{"compound": "KAlS2", "space_group": "C2", "method": "vdW-DF3-opt2", "E_f [eV atom⁻¹]": -1.38}
{"compound": "NiPS", "space_group": "P3m1", "method": "DFT-HSE06", "remark": "doubtful: it includes the strain energy of another functional's geometry", "E_f [eV atom⁻¹]": -0.12}
{"compound": "InZn2", "space_group": "C2/m", "method": "DFT-HSE06", "E_f [eV atom⁻¹]": 0.09}
{"compound": "Mg2GaSbN4", "space_group": "Pmn21", "method": "r2SCAN+D3(BJ)", "remark": "doubtful: it includes the strain energy of another functional's geometry", "E_f [eV atom⁻¹]": -0.61}
{"compound": "ZnSnPAs", "space_group": "R3m", "method": "DFT-PBEsol", "E_f [eV atom⁻¹]": -0.14}
{"compound": "SnSi3Ge4", "space_group": "R3m", "method": "DFT-PBEsol", "E_f [eV atom⁻¹]": 0.06}
{"compound": "Ta3MoSi2", "space_group": "Fmm2", "method": "r2SCAN+SOC", "E_f [eV atom⁻¹]": -0.54}
{"compound": "La3YCo4", "space_group": "Imm2", "method": "DFT-r2SCAN", "E_f [eV atom⁻¹]": -0.07}
{"compound": "Ba3O2Se", "space_group": "P-3m1", "method": "DFT-HSE06", "E_f [eV atom⁻¹]": -2.39}
{"compound": "TiZrTa2N4", "space_group": "Pmm2", "method": "MACE-MPA-0 (machine-learned potential)", "E_f [eV atom⁻¹]": -1.40}
{"compound": "InB2P2Sb", "space_group": "P3m1", "method": "PET-OMat-S (machine-learned potential)", "E_f [eV atom⁻¹]": 0.23}
{"compound": "Mg2CdZn2Se5", "space_group": "I-4m2", "method": "DFT (LDA)", "E_f [eV atom⁻¹]": -0.83}
{"compound": "ordered Ge0.4Si0.6", "space_group": "Cm", "method": "PET-OMat-S (machine-learned potential)", "E_f [eV atom⁻¹]": 0.01}
{"compound": "SrLaAgSn", "space_group": "F-43m", "method": "WC", "E_f [eV atom⁻¹]": -0.54}
{"compound": "Bi3SbSe2Te4", "space_group": "Pm", "method": "PET-OMAD-S+D3(BJ) (machine-learned potential)", "E_f [eV atom⁻¹]": -0.27}
{"compound": "Zr3SeS2H3Cl3", "space_group": "Cm", "method": "r2SCAN+D3(BJ)", "E_f [eV atom⁻¹]": -1.57}
{"compound": "Ga2AlP3", "space_group": "C222", "method": "optB86b-vdW", "remark": "doubtful: it includes the strain energy of another functional's geometry", "E_f [eV atom⁻¹]": -0.49}
{"compound": "KNaLiAs", "space_group": "R3m", "method": "PBEsol+D3(BJ)", "remark": "doubtful: it includes the strain energy of another functional's geometry", "E_f [eV atom⁻¹]": -0.45}
{"compound": "LaScP", "space_group": "I4/mmm", "method": "PET-OMAD-S (machine-learned potential)", "E_f [eV atom⁻¹]": -1.06}
{"compound": "Hf2Nb2C3N", "space_group": "Pmmm", "method": "DFT-r2SCAN", "E_f [eV atom⁻¹]": -1.14}
{"compound": "Ba2SrAl2As4", "space_group": "C2/m", "method": "DFT-PBEsol", "E_f [eV atom⁻¹]": -0.95}
{"compound": "VMo", "space_group": "Pm-3m", "method": "DFT-HSE06", "remark": "doubtful: it includes the strain energy of another functional's geometry", "E_f [eV atom⁻¹]": -0.15}
{"compound": "Al4Sb3Se", "space_group": "Pmm2", "method": "DFT-PBEsol", "E_f [eV atom⁻¹]": -0.12}
{"compound": "Ag2Zn2AlGaTe6", "space_group": "P1", "method": "DFT-PBEsol", "E_f [eV atom⁻¹]": -0.29}
{"compound": "LiTiRhPb", "space_group": "F-43m", "method": "DFT-r2SCAN", "E_f [eV atom⁻¹]": -0.49}
{"compound": "Hf3Zn2Sn", "space_group": "P4/mmm", "method": "PET-OMat-S (machine-learned potential)", "E_f [eV atom⁻¹]": -0.18}
{"compound": "Tl2HSI", "space_group": "P4mm", "method": "DFT-HSE06", "E_f [eV atom⁻¹]": -0.46}
{"compound": "Li2PbTe3", "space_group": "Imm2", "method": "DFT-r2SCAN", "E_f [eV atom⁻¹]": -0.61}
{"compound": "Rb4H4TeS3", "space_group": "Cm", "method": "DFT-HSE06", "E_f [eV atom⁻¹]": -0.63}
{"compound": "In2GaBSbP3", "space_group": "Pmm2", "method": "PET-OMAD-S (machine-learned potential)", "E_f [eV atom⁻¹]": -0.05}
{"compound": "HfSnSe4", "space_group": "Cmmm", "method": "DFT-HSE06", "remark": "doubtful: it includes the strain energy of another functional's geometry", "E_f [eV atom⁻¹]": -0.77}
{"compound": "RbAgZnO2", "space_group": "I4mm", "method": "DFT (LDA)", "E_f [eV atom⁻¹]": -0.85}